{"compound": "Cu (100), bare", "system": "tricarbonyl(trimethylenemethane)ruthenium adsorbed, 1.01 nm² periodic slab, gas held at 10 Pa", "method": "transition-state theory on rev-vdW-DF2//r²SCAN+rVV10", "remark": "this method missed its lab check on desorption; the adsorbed molecule has a nearly broken bond", "log10 θ_eq of the intact molecule at 250 °C, neglecting reactions": -0.5}